When MgLu2Ni9 (R3m, rhombohedral) is calculated with DFT-PBEsol, the bulk modulus is 160 GPa. We ran HSEsol on Ga substituting for Zn (5-fold site) in Sr3Ag3Zn8 (C2/m) (1 in 16) and found that its density of states within about 0.4 eV of the Fermi level is 0.383 states/eV per atom. When a sheet of CaMgP2Se6 (R3) (3 layers) is calculated with HSE06+D3, the cleavage energy is 0.2 J/m². We ran DFT-r2SCAN on neutral interstitial selenium (Se_i) in W2TiMoSe8 (Pmm2, orthorhombic) (periodic cell with 24 atoms) (remark: doubtful: the cells may differ in a second way, such as a distortion that only some of them made, so their differences needn't come from the stated change) and found that its density of states within about 0.4 eV of the Fermi level is 0.332 states/eV per atom. When a (110)-oriented CaYCu2Ga4 surface (Amm2, orthorhombic) (thickness t = 8.9 Å) is calculated with r²SCAN+SOC (remark: doubtful: it includes the strain energy of another functional's geometry), the surface energy is 1.3 J/m². We ran PET-OMat-S (machine-learned potential) on a (100)-oriented Cu8Ge surface (I4/mmm, tetragonal) (thickness t = 3.8 Å) and found that its surface energy is 1.6 J/m². We ran DFT-HSE06 on CsCl-type PdMg and found that its theoretical band gap is 0.0 eV. We ran HSEsol on a sulfur dopant on a selenium site (SSe) in Ag3AsSe4 (P-43m, cubic) (sublattice concentration 1/16) and found that its density of states within about 0.4 eV of the Fermi level is 0.222 states/eV per atom. We ran WC on Sc2TiSnN (P4/mmm) and found that its density of states within about 0.4 eV of the Fermi level is 0.821 states/eV per atom. When a (010)-oriented Ti4CuSi4 surface (C2/m, monoclinic) (thickness t = 3.6 Å) is calculated with SG4 (remark: doubtful: it includes the strain energy of another functional's geometry), the surface energy is 2.6 J/m². We ran HSEsol on a neutral N vacancy (next to 3 Al and 1 In) in ScInAl2N4 (P3m1) (32-atom cell) (remark: doubtful) and found that its theoretical widest gap near the Fermi level is 2.125 eV, its net spin moment of the cell is 0.500 μB and its largest spin moment on one atom is 0.034 μB. We ran PBEsol+SOC on a neutral O vacancy in Mn2O3 (Ia-3) (40-atom cell) and found that its theoretical gap between filled and empty levels is 0.000 eV.